| Formula | Symmetry | Method | Hill shear modulus [GPa] | E_VRH [GPa] |
|---|---|---|---|---|
| Mg4ZrSnSi2N8 | P1 | PET-OMAD-S (machine-learned potential) | 70.29 | 180.7 |